Computed values

the aqueous conversion of [Sn(H3SiO4)(OH)3(H2O)2] (distorted octahedral, singlet, ligand bound by 1 O, protonated at O ×3) to [Sn(H3SiO4)(OH)3(H2O)] (trigonal bipyramidal, singlet, ligand bound by 1 O, protonated at O ×3), balanced by liquid water; ligand, in any protonation state: silicate by r2SCAN-D4/SMD//B3LYP-D4 with no outer waters (remark: not checked against measurements) → ΔG°(25 °C) 14.6 kJ mol⁻¹
*SiHCl3 → *SiHCl2 + *Cl over W(110) by r2SCAN+rVV10//rev-vdW-DF2 (remark: the same calculation in rev-vdW-DF2 missed its lab check; it probably has a faster way to split; the saddle is mainly another motion than the bond's breaking) → E_a from the adsorbed reactant 0.07 eV, transition-state energy relative to the gas-phase reactant -0.65 eV
hydroxylated monoclinic ZrO2(-111), with 2.3 terminal OH, 2.3 bridging OH and 2.3 H2O per nm², reaction O-H* + HfCl4 → O-HfCl3* + HCl (first ligand exchange), lateral cell size 1.33 nm² by transition-state theory on RPBE//r2SCAN+rVV10 (remark: r2SCAN+rVV10 missed its lab check on barriers; a higher saddle may lie on the way; a lower path may exist; other bonds change too) → log10 k for the surface reaction of the adsorbed reactant (k in s⁻¹, 100 °C) 3.7, log10 k for the surface reaction of the adsorbed reactant (k in s⁻¹, 200 °C) 5.7, log10 k for the surface reaction of the adsorbed reactant (k in s⁻¹, 300 °C) 7.0, log10 k for the surface reaction of the adsorbed reactant (k in s⁻¹, 400 °C) 7.9
interstitial hydrogen near the interfaces of Si3N4 with the two polar faces of GaN, 2.5 Å into the amorphous Si3N4 from interface 2, the N face, (000-1), of GaN against Si3N4, bonded to 1 N at charge +1, bonded to 1 Si at charge -1, Fermi level at the VBM of GaN, against H2 molecules by HISS (remark: one site in one model; not checked against measurements) → E^f (q = +1) -4.20 eV
Ca/Sn co-substituted wurtzite GaN with cation-site fractions of 25% Ca and 25% Sn, fully relaxed, single Ga24Ca12Sn12N48 SQS by PBEsol (remark: not checked against measurements) → cell length a 3.416 Å, unit-cell parameter c 5.423 Å
BH_ads → B_ads + H_ads on the (211) surface of iridium by optB88-vdW//rev-vdW-DF2 (remark: not checked against measurements) → reaction energy E_rxn, non-interacting separate adsorbates -0.36 eV
the gas-phase reaction Mn(iPr-amd)2 + NH3 → Mn(NH2)(iPr-amd) + HiPr-amd, iPr-amd: N,N'-diisopropylacetamidinato by transition-state theory on PBE0-D3(BJ) (remark: not checked against measurements; the saddle lies below the separated products; the reactants first form a complex; the barrier from the reactants' complex may be much higher) → log10(k′/s⁻¹), with k′ the pseudo-first-order rate constant at 100 Pa co-reactant and 200 °C -0.4, log10(k′/s⁻¹), with k′ the pseudo-first-order rate constant at 100 Pa co-reactant and 300 °C 1.4, log10(k′/s⁻¹), with k′ the pseudo-first-order rate constant at 100 Pa co-reactant and 400 °C 2.7
a-InGaZnO4, In atom (bonded to 5 O; to 6 O without the defect; 2.23 Å from the defect) at an O vacancy (charge +2; the missing O was bonded to 2 In and 1 Zn; nearest metals In at 2.2 Å, Ga at 2.4 Å, Zn at 2.7 Å, Ga at 3.0 Å and In at 3.0 Å) by HSE06 on r2SCAN geometries (remark: such values missed their lab check, which had only other elements; a learned potential made the glass) → ¹¹⁵In quadrupolar coupling constant C_Q -217 MHz
one Pd atom filling a single Sc vacancy 4.9 Å beneath the Al/Sc-terminated (111) facet of Al3Sc by RPBE on rescaled rev-vdW-DF2 geometries (remark: the same calculation in rev-vdW-DF2 missed its lab check on pure metals) → reaction energy ΔE for host + Pd(s) → Pd-substituted host + Sc(s) 1.06 eV
gas-phase dissociation InCl2(OtBu) → InCl2 + OtBu by PBE0-D3(BJ)//ωB97X-D3(BJ) (remark: not checked against measurements) → BDE(0 K) 2.84 eV
Al-terminated CsCl-type RuAl(100) with 16.1 O atoms per nm², deposited at random and annealed, mean value from 2 model surfaces, 142 Å² per periodic surface cell by r2SCAN (remark: not checked against measurements; a wider cell would probably scatter more) → k∥-conserving fraction of electron reflection 0.43, fraction of electrons reflected into a different band 0.27
S_Se in free-standing monolayer 1T-PtSe2 by HSE06 → lowest-energy charge state for a mid-gap Fermi level 0.00 e, exclusively stable charge state 0.00 e